Calculated properties

formula; space group; theory; result
orthorhombic ScY3As4; Cmmm; r²SCAN; "number of 4d electrons per yttrium atom in filled states 1.9; number of 3d electrons per scandium atom in filled states 1.7; scandium 3d band centre (filled states only, Fermi level at zero) -2.23 eV; number of 4s electrons per arsenic atom in filled states 1.5; arsenic 4s band centre (filled states only, Fermi level at zero) -10.43 eV; number of 4p electrons per arsenic atom in filled states 4.0"
RhZnIn; Cmcm; r²SCAN; "number of 4d electrons per rhodium atom in filled states 8.6; rhodium 4d band centre (filled states only, Fermi level at zero) -2.31 eV; number of 3d electrons per zinc atom in filled states 10; zinc 3d band centre (filled states only, Fermi level at zero) -7.41 eV; number of 5s electrons per indium atom in filled states 1.2; indium 5s band centre (filled states only, Fermi level at zero) -5.93 eV"
orthorhombic GaMnB; Cmmm; r²SCAN; "number of 3d electrons per manganese atom in filled states 5.8; manganese 3d band centre (filled states only, Fermi level at zero) -2.66 eV; number of 4s electrons per gallium atom in filled states 1.1; gallium 4s band centre (filled states only, Fermi level at zero) -6.58 eV; number of 4p electrons per gallium atom in filled states 2.1; gallium 4p band centre (filled states only, Fermi level at zero) -3.63 eV"
monoclinic AlCu2Te3; Cc; r²SCAN+rVV10; "number of 3d electrons per copper atom in filled states 9.8; copper 3d band centre (filled states only, Fermi level at zero) -2.42 eV; number of 3p electrons per aluminum atom in filled states 1.8; number of 5s electrons per tellurium atom in filled states 1.7; tellurium 5s band centre (filled states only, Fermi level at zero) -11.49 eV; number of 5p electrons per tellurium atom in filled states 4.5"
Ba5Zn4In; P4/mmm; r²SCAN; "number of 5p electrons per barium atom in filled states 6.0; barium 5p band centre (filled states only, Fermi level at zero) -14.09 eV; number of 3d electrons per zinc atom in filled states 10; zinc 3d band centre (filled states only, Fermi level at zero) -7.23 eV; number of 5s electrons per indium atom in filled states 1.7; indium 5s band centre (filled states only, Fermi level at zero) -4.94 eV"
monoclinic Sn5GaMg6; P2/m; r²SCAN; "number of 5p electrons per tin atom in filled states 3.3; tin 5p band centre (filled states only, Fermi level at zero) -3.08 eV"
monoclinic Sc6Si2TeSe3; C2/m; r²SCAN; "number of 5p electrons per tellurium atom in filled states 4.6; tellurium 5p band centre (filled states only, Fermi level at zero) -4.23 eV; number of 4p electrons per selenium atom in filled states 4.8; selenium 4p band centre (filled states only, Fermi level at zero) -4.61 eV"
K12PaO7; R-3; r²SCAN+rVV10; "number of 2p electrons per oxygen atom in filled states 5.1; oxygen 2p band centre (filled states only, Fermi level at zero) -2.36 eV"
trigonal Hf8C3N3S2; P-3m1; r²SCAN; "number of 3p electrons per sulfur atom in filled states 4.5; sulfur 3p band centre (filled states only, Fermi level at zero) -5.88 eV"
monoclinic MnNbOF5·4H2O; P2_1; r²SCAN+U+rVV10; "number of 3d electrons per manganese atom in filled states 5.1; manganese 3d band centre (filled states only, valence band top at zero) -1.76 eV; number of 4d electrons per niobium atom in filled states 2.3; niobium 4d band centre (filled states only, valence band top at zero) -5.75 eV; number of 2p electrons per oxygen atom in filled states 5.0; oxygen 2p band centre (filled states only, valence band top at zero) -4.75 eV"
monoclinic YTe2; C2/m; r²SCAN+rVV10; "number of 4d electrons per yttrium atom in filled states 2.0; number of 5s electrons per tellurium atom in filled states 1.8; tellurium 5s band centre (filled states only, Fermi level at zero) -11.14 eV; number of 5p electrons per tellurium atom in filled states 4.4; tellurium 5p band centre (filled states only, Fermi level at zero) -2.74 eV"
monoclinic Ti4PtS8; C2/m; r²SCAN; "number of 5d electrons per platinum atom in filled states 8.6; platinum 5d band centre (filled states only, Fermi level at zero) -3.89 eV; number of 3d electrons per titanium atom in filled states 2.7; titanium 3d band centre (filled states only, Fermi level at zero) -3.40 eV; number of 3p electrons per sulfur atom in filled states 4.6; sulfur 3p band centre (filled states only, Fermi level at zero) -3.94 eV"
triclinic PtS6Cl2; P-1; r²SCAN+rVV10; "number of 5d electrons per platinum atom in filled states 8.6; platinum 5d band centre (filled states only, valence band top at zero) -2.52 eV; number of 3p electrons per sulfur atom in filled states 4.0; number of 3p electrons per chlorine atom in filled states 5.4; chlorine 3p band centre (filled states only, valence band top at zero) -2.70 eV"
triclinic Ag3AsF12; P-1; r²SCAN; "number of 2p electrons per fluorine atom in filled states 5.6; fluorine 2p band centre (filled states only, valence band top at zero) -3.63 eV"
LaPtAl6; P4/mmm; r²SCAN; "number of 3p electrons per aluminum atom in filled states 2.1; aluminum 3p band centre (filled states only, Fermi level at zero) -3.44 eV"
tetragonal Zn2Rh4FeSi; P4/mmm; r²SCAN; "number of 3p electrons per silicon atom in filled states 2.9; silicon 3p band centre (filled states only, Fermi level at zero) -4.89 eV"
orthorhombic Hf2CeN4; Cmcm; r²SCAN; "number of 5d electrons per cerium atom in filled states 1.6; cerium 5d band centre (filled states only, Fermi level at zero) -3.04 eV; number of 4f electrons per cerium atom in filled states 0.9; cerium 4f band centre (filled states only, Fermi level at zero) -1.62 eV; number of 5d electrons per hafnium atom in filled states 1.9; hafnium 5d band centre (filled states only, Fermi level at zero) -3.25 eV"
HfNiPdZn; F-43m; r²SCAN; "number of 3d electrons per zinc atom in filled states 10; zinc 3d band centre (filled states only, Fermi level at zero) -7.28 eV"
monoclinic Bi4PtPd3; Cm; r²SCAN; "number of 6p electrons per bismuth atom in filled states 3.0; bismuth 6p band centre (filled states only, Fermi level at zero) -3.58 eV"
tetragonal Al8Mn4Gd; I4/mmm; r²SCAN; "number of 3p electrons per aluminum atom in filled states 2.3; aluminum 3p band centre (filled states only, Fermi level at zero) -3.56 eV"
Nb2RhPd; P4/mmm; r²SCAN; "number of 4d electrons per niobium atom in filled states 4.2; niobium 4d band centre (filled states only, Fermi level at zero) -2.36 eV; number of 4d electrons per rhodium atom in filled states 8.1; rhodium 4d band centre (filled states only, Fermi level at zero) -3.13 eV; number of 4d electrons per palladium atom in filled states 9.2; palladium 4d band centre (filled states only, Fermi level at zero) -3.72 eV"
monoclinic NpBi2K3S6; C2/m; r²SCAN+rVV10; "number of 5f electrons per neptunium atom in filled states 4.2; neptunium 5f band centre (filled states only, valence band top at zero) -0.32 eV; number of 3p electrons per sulfur atom in filled states 4.9; sulfur 3p band centre (filled states only, valence band top at zero) -3.03 eV"
monoclinic C13H22O; P2_1; r²SCAN+rVV10; "number of 2p electrons per carbon atom in filled states 3.0; carbon 2p band centre (filled states only, valence band top at zero) -4.27 eV; number of 1s electrons per hydrogen atom in filled states 0.7; hydrogen 1s band centre (filled states only, valence band top at zero) -4.67 eV; number of 2p electrons per oxygen atom in filled states 4.6; oxygen 2p band centre (filled states only, valence band top at zero) -3.27 eV"
trigonal RhZnTeO6; P-31c; r²SCAN; "number of 3d electrons per zinc atom in filled states 9.9; zinc 3d band centre (filled states only, Fermi level at zero) -5.00 eV; number of 4d electrons per rhodium atom in filled states 7.0; rhodium 4d band centre (filled states only, Fermi level at zero) -3.11 eV; number of 5s electrons per tellurium atom in filled states 0.8; tellurium 5s band centre (filled states only, Fermi level at zero) -10.19 eV"